DFT results

Calculations on the (331) surface of Ta2NbRh in Fm-3m with DFT-r2SCAN yield a specific surface energy of 2.8 J/m^2. Calculations on the (10$\bar{1}$2) facet of BaSrV$_2$O$_6$ in P6$_3$/mmc, #194 with DFT-r2SCAN yield a specific surface energy of 0.9 J/m^2. With DFT-r2SCAN, we obtain for the (100) facet of Ti$_4$CO$_3$ in Pm$\bar{3}$m, #221 a specific surface energy of 1.2 J/m^2. With DFT-PBEsol, we obtain for the (20$\bar{1}$) facet of La$_2$Si$_2$ON$_4$ in P2$_1$, #4 a specific surface energy of 1.1 J/m^2. With r2SCAN+rVV10, we obtain for the (210) facet of c-boron monoarsenide (remark: may be polar) a specific surface energy of 2.0 J/m^2. With DFT-r2SCAN, we obtain for the (01-15) surface of YGe2Si6O in R-3m a specific surface energy of 1.4 J/m^2. Calculations on the (11$\bar{2}$) facet of La$_3$Cu$_3$BiSb$_3$ in C2, #5 with DFT-r2SCAN (remark: may be polar) yield a specific surface energy of 1.0 J/m^2. Calculations on the (111) surface of Cs2Te in Pnma with r2SCAN+rVV10 (remark: perhaps lowered by a distortion) yield a specific surface energy of 0.3 J/m^2. Calculations on the (310) facet of Ca$_3$SnS$_4$ in Pm$\bar{3}$m, #221 with DFT-r2SCAN yield a specific surface energy of 0.6 J/m^2. Calculations on the (10$\bar{1}$2) facet of zirconium sulfocarbide MAX phase with DFT-r2SCAN yield a specific surface energy of 2.0 J/m^2. Calculations on the (010) surface of Cs4Ba3Bi(CO3)4SeF3 in Pmm2 with r2SCAN+rVV10 yield a specific surface energy of 0.4 J/m^2. With DFT-r2SCAN, we obtain for the (210) facet of MgAl$_2$GeN$_4$ in Pmn2$_1$, #31 a specific surface energy of 2.1 J/m^2. With DFT-r2SCAN, we obtain for the (112) surface of Ra2BiO4 in I4/mmm a specific surface energy of 0.5 J/m^2. Calculations on the (10$\bar{1}$0) facet of MoAl$_2$ in P6$_2$22, #180 with DFT-r2SCAN yield a specific surface energy of 1.6 J/m^2. Calculations on the (120) facet of RbHgAlSe$_3$ in P2$_1$/c, #14 with DFT-r2SCAN yield a specific surface energy of 0.1 J/m^2. With r2SCAN+rVV10, we obtain for the (101) facet of NaLi$_3$CuAgSb$_2$ in Pmm2, #25 (remark: may be polar) a specific surface energy of 0.6 J/m^2. With r2SCAN+U, we obtain for the ($\bar{1}$31) facet of Lu$_7$BiMo$_4$O$_{24}$ in P1, #1 a specific surface energy of 0.8 J/m^2. With DFT-r2SCAN, we obtain for the (10-10) surface of Tb2Fe3Al in P63/mmc a specific surface energy of 1.3 J/m^2. With DFT-r2SCAN, we obtain for the (20$\bar{2}$1) facet of YZr$_2$B$_6$ in P6/mmm, #191 a specific surface energy of 2.8 J/m^2. Calculations on the (100) facet of Ca$_4$Ta$_6$O$_{19}$ in I23, #197 with DFT-r2SCAN yield a specific surface energy of 1.0 J/m^2. With DFT-r2SCAN, we obtain for the (110) facet of Cs$_3$TlCu$_4$Ge$_4$Se$_{12}$ in P4cc, #103 a specific surface energy of 0.2 J/m^2. With DFT-r2SCAN, we obtain for the (110) facet of Cr$_3$Si$_4$ in I4/mmm, #139 (ISPIN = 1) a specific surface energy of 1.9 J/m^2. With r2SCAN+rVV10, we obtain for the (100) facet of Cs$_2$PtTe$_2$ in Immm, #71 a specific surface energy of 0.5 J/m^2. Calculations on the (11$\bar{2}$3) facet of Ca$_2$Cu$_3$Zn$_{14}$ in R$\bar{3}$m, #166 with DFT-r2SCAN yield a specific surface energy of 1.2 J/m^2. Calculations on the (11-20) surface of Zr2CoNiGeSb in R3m (no spin) with DFT-r2SCAN yield a specific surface energy of 2.0 J/m^2. Calculations on the (10-14) surface of CsPbF3 in R3c with r2SCAN+rVV10 yield a specific surface energy of 0.3 J/m^2. Calculations on the (110) facet of copper gallium disulfide (CuGaS$_2$) in Pna2$_1$, #33 with DFT-r2SCAN yield a specific surface energy of 0.5 J/m^2. Calculations on the (110) facet of Mg$_5$Ag$_2$Sb$_4$ in I$\bar{4}$2m, #121 with DFT-r2SCAN yield a specific surface energy of 0.5 J/m^2. Calculations on the (011) facet of YTiNbO$_6$ in P2$_1$/c, #14 with DFT-r2SCAN yield a specific surface energy of 1.2 J/m^2. Calculations on the (210) surface of KCuO2 in Pmmm with DFT-r2SCAN yield a specific surface energy of 0.3 J/m^2. Calculations on the (110) facet of La$_4$Rh$_6$O$_{19}$ in I23, #197 with DFT-r2SCAN yield a specific surface energy of 1.2 J/m^2. With r2SCAN+rVV10, we obtain for the (011) facet of Re$_2$PS$_4$I$_2$ in P$\bar{1}$, #2 a specific surface energy of 0.4 J/m^2.